Simulation summary

r2SCAN meta-GGA predicts that an interstitial H atom (H_i) in α-Zr5Si4 has a binding energy of one added H atom of 0.47 eV, a volume that one added H atom takes up of 0.9 Å³ and a change of the cell's net moment with one H atom added of 0.00 μB.

r2SCAN meta-GGA predicts that the (101) face of CaNiGe (calcium nickel germanide) (No. 62) (no spin) has a work function of 2.5 eV.

r2SCANh predicts that Zn8Al15CrO32 (R-3m) (remark: the magnetic order is undecided) has a net magnetic moment of 0.1 μB/atom.

an optimally tuned hybrid (PBE-based, with a spin-orbit correction) gives sulvanite Cu3NbTe4 a calculated excess of the least direct gap over the band gap, by the optimally tuned hybrid of 0.57 eV.

r2SCAN+U gives the (010) surface of Ni5GeO4(BO3)2 (Pnma) an ionization energy of 5.3 eV.

r2SCAN meta-GGA gives the (110) surface of Zr2V3Si4 (P21/c) a surface energy of 2.3 J/m2.

r2SCAN meta-GGA gives the (321) face of Pt12Si5 (platinum silicide) (No. 87) (remark: perhaps lowered by a distortion) a surface energy of 1.4 J/m2.

r2SCAN meta-GGA gives the (010) face of B33 ZrNi (no spin) a work function of 3.6 eV.

r2SCAN meta-GGA predicts that LiNb8Rh23 (P4/mmm) has a shear modulus of 145 GPa and a Young's modulus of 367 GPa.

the study of adsorption in HSE06+D4 (starting from r2SCAN's structures) predicts that the (100) face of Zr4BN3 (No. 221) has an adsorption energy of CO by HSE06+D4 of -1.54 eV.

r2SCAN+U gives Y16Mo15SbO48 (No. 2) a bulk modulus of 182 GPa.

GW (G₀W₀@r2SCAN) predicts that Sr2ScSbO6 (No. 14) (start: r²SCAN) has a calculated band gap of 6.6 eV.

r2SCAN+rVV10 gives the (100) surface of Gd2HgO4 (C2/m) a semilocal electron affinity of 3.77 eV and a semilocal ionisation energy of 6.44 eV.

r2SCAN meta-GGA predicts that the (10-12) face of LuSc2N3 (lutetium scandium nitride) (No. 164) has a surface energy of 1.3 J/m2.

r2SCAN meta-GGA predicts that beta-BeO has a net magnetic moment of 0.0 μB/atom.

r2SCAN meta-GGA gives the (041) surface of Ti2Rh5Ga (Pbam) a work function of 4.8 eV.

r2SCAN meta-GGA gives intermetallic IrCu3 (No. 166) a bulk modulus of 209 GPa.

r2SCAN meta-GGA predicts that intermetallic Cr8Rh (No. 139) has a largest atomic moment of 2.61 μB, a magnetisation of 0.00 T, a size of the spin polarisation at Fermi level of 0.00 % and a lead of parallel spins over the best other order of -301 meV per magnetic atom.

r2SCAN+rVV10 gives Y2CSe (No. 166) a volume of 20 Å³/atom.

optB86b-vdW gives Sn2Te2Se (No. 166) a net magnetic moment of 0.0 μB/atom.

HSE06 hybrid DFT predicts that Mg2V2O7 (magnesium vanadium oxide) (No. 12) has a net magnetic moment of 0.0 μB/atom.

r2SCAN+rVV10 gives Cd2ZnTe2Se (Cc) a formation energy of -0.6 eV/atom.

r2SCAN+rVV10 predicts that the (111) face of Mg4Hg11NiS16 (magnesium mercury nickel sulfide) (No. 42) has a surface energy of 0.5 J/m2.

r2SCAN meta-GGA gives the (101) face of intermetallic TmPtGa5 (No. 123) a work function of 3.8 eV.

HSE06 hybrid DFT predicts that Ba24RhSn7O40 (I-4) has a calculated band gap of 2.1 eV.

r2SCAN+D4 gives the (010) face of Ag3CuTa8F48 (silver copper tantalum fluoride) (No. 2) a surface energy of 0.2 J/m2.

r2SCAN meta-GGA predicts that Cu2MoO5 (copper molybdenum oxide) (No. 12) has a density of 4.72 g/cm³, an energy above competing phases of 31 meV/atom and a cohesive energy of 4.85 eV/atom.

HSE06 hybrid DFT predicts that ZrSnO3 (zirconium tin oxide) (No. 148) has a calculated band gap of 3.2 eV.

r2SCAN meta-GGA gives Fe2Be (I4/mcm) a volume of 10 Å³/atom.

HSE06 hybrid DFT gives CaO2 (calcium oxide) (No. 139) a formation energy of -1.9 eV/atom. In experiments on CaO2 (I4/mmm), the formation enthalpy is -659 kJ/mol (tetragonal).

r2SCAN meta-GGA gives the (100) face of Sc2Ir5AlB2 (scandium iridium aluminum boride) (No. 127) a surface energy of 2.7 J/m2.

r2SCAN meta-GGA gives the (111) face of intermetallic NbSn (No. 62) a surface energy of 1.0 J/m2.